Simulation summary

We ran r2SCAN on Ta3C (space group Cmcm) (remark: doubtful: two programs disagree under PBEsol) and found that its refractive index at 589 nm is 3.745, its extinction coefficient at 589 nm is 3.299 and its extinction coefficient at 193 nm is 2.577.